Computed values

Task: estimate the PBEsol result for tetragonal ordered Sn<sub>0.125</sub>Ge<sub>0.25</sub>Si<sub>0.625</sub> (space group P-42m, No. 111).
Answer: calculated HOMO-LUMO gap 0.053 eV

Q: What does PBEsol give for the point defect V<sub>Sr</sub>[0] in triclinic In<sub>2</sub>SrBa<sub>2</sub>As<sub>4</sub> (space group P-1, No. 2) (36-atom cell)?
A: The calculated HOMO-LUMO gap is 0.000 eV.

Task: estimate the vdW-DF2 result for the point defect Zn<sub>In</sub> in monoclinic In<sub>2</sub>Ag<sub>2</sub>Se<sub>3</sub>Te (space group C2, No. 5) (1 in 8).
Answer: calculated HOMO-LUMO gap 0.000 eV

Q: What does HSE06 give for rhombohedral ordered In<sub>0.625</sub>Ga<sub>0.375</sub>As (space group R3, No. 146)?
A: The calculated HOMO-LUMO gap is 0.048 eV.